First-principles data

formula & symmetry & functional & bulk modulus K [GPa] \\
\hline
YIrAl₂ & Cmcm, orthorhombic & GGA-PBEsol & 104 \\
Ba₂TiGeO₆ & Fm-3m, cubic & DFT-LDA & 195 \\
Ga₅SbAs₄ & I-4, tetragonal & MACE-MPA-0 (machine-learned potential) & 56 \\
PtCuAg2 & P4mm & GGA-PBEsol & 161 \\
MgSc₂Hf & P4/mmm, tetragonal & PET-MAD-S 1.6 (machine-learned potential) & 54 \\
AlZrTa & Cmme, orthorhombic & PET-OMAD-S (machine-learned potential) & 110 \\
W₂Al₂S₃O₅ & P1, triclinic & PET-OMAD-S (machine-learned potential) & 151 \\
Au₂MgZn & P4/mmm, tetragonal & MACE-MPA-0 (machine-learned potential) & 93 \\
IrNiSn4 & R-3m & HSE12s & 113 \\
HfTiCN & P-6m2, hexagonal & GGA-PBEsol & 259 \\
GaAlBSbP₂ & C2, monoclinic & GGA-PBEsol & 86 \\
NaAgCdS2 & P3m1 & GGA-PBEsol & 38 \\